DFT results

GaNaTe2 in I4/mcm | r²SCAN+rVV10 | ΔEf: -0.71 eV/atom
orthorhombic lutetium manganite | r²SCAN+U | bulk elastic modulus: 182 GPa
Ni3Gd2 in Cmce | r2SCAN meta-GGA | total magnetic moment per atom: 2.93 Bohr magnetons per atom
cristobalite-type boron arsenate, Ge-for-As substitution (Ge_As) | the study of a defect (r²SCAN, against HSE06's band edges, with one trapped carrier's self-interaction removed) | defect formation energy E_f (EF at midgap, most favorable chemical potentials): 1.10 eV
Ta3C in R-3m | r2SCAN meta-GGA | ΔE_H* (r2SCAN): -1.427 eV
Pr3NSe3 in Pnma | r²SCAN+rVV10 | ΔEf: -2.10 eV/atom
Sn5Zn2Cd3Cu10S20 in C2 | r2SCAN meta-GGA | ΔEf: -0.54 eV/atom
V7MnCa12O32 in P1 | r2SCAN meta-GGA | calculated E_gap: 2.22 eV
Ir7Ti in Fm-3m | r2SCAN meta-GGA | mass density: 20.34 g/cc | E_hull (compound itself excluded from the hull): -20 meV atom⁻¹ | cohesive energy (E_coh): 7.20 eV/atom | electronic density of states at the Fermi level N(EF): 0.57 per eV per atom
perovskite lanthanum lutetium oxide | r2SCAN meta-GGA | elongation of the Wulff shape: 1.038 | flatness of the equilibrium crystal habit: 1.04 | area-weighted mean surface energy from the Wulff construction: 1.23 J/m2 | formation energy of a 5 nm nanoparticle: -3.639 eV/atom | sphericity of the Wulff shape: 0.93
YOS in Cmce, (100) surface | r2SCAN meta-GGA | ionization potential (IP): 6.20 eV
WC-type NbN in P-6m2, interstitial N | r2SCAN meta-GGA | binding energy Eb of one inserted N atom: -3.85 eV | volume change on inserting one N atom: 11.7 Å³ | total magnetic moment of the cell with one extra N atom relative to the pristine cell: 0.00 μ_B
ordered Sn0.5Ge0.25Si0.25 in I-42d | HSE06 hybrid DFT | cell volume per atom: 27.9 Å³/atom
ordered Mg0.8Zn0.2O in I4/m, (001) slab | r²SCAN+rVV10 | surface energy: 1.22 J/m2
SnRh in P2_13, (100) slab | r2SCAN meta-GGA | r2SCAN energy change on adsorption of H2O without dissociation: -0.33 eV
OsZrGe in P-62m, (11-21) slab | the study of adsorption in HSE06 (starting from r²SCAN's structures) | H adsorption energy (HSE06): -1.419 eV
Sn4Rh6B in P6_3/mmc | RPBE (remark: −0.16 eV on another face) | RPBE adsorption energy of H: -0.73 eV
ZnPr2BaO5 in I4/mcm | HSE06 hybrid DFT (remark: 4f moments left out) | total magnetic moment per atom: 0.00 Bohr magnetons per atom
InCdAsS in Pmn2_1, (010) slab | r2SCAN meta-GGA | surface energy: 0.41 J/m2
In2CdGeN4 in I-42m, (103) slab | r²SCAN+rVV10 | surface energy: 1.77 J/m2
CuRu3Tb4 in P4/mmm | r2SCAN meta-GGA | bulk elastic modulus: 110 GPa
ZnMgSi2P4 in I-4 | r2SCAN meta-GGA | high-frequency dielectric constant ε∞ (r2SCAN): 8.62
Ti5Co in Cmcm | r2SCAN meta-GGA | mass density: 5.19 g/cc | E_hull (compound itself excluded from the hull): 93 meV atom⁻¹ | cohesive energy (E_coh): 4.73 eV/atom | electronic density of states at the Fermi level N(EF): 1.09 per eV per atom
hcp elemental iron in P6_3/mmc, N interstitial defect (N_i) | r2SCAN meta-GGA | binding energy Eb of one inserted N atom: 1.48 eV | volume change on inserting one N atom: 6.3 Å³ | total magnetic moment of the cell with one extra N atom relative to the pristine cell: -1.01 μ_B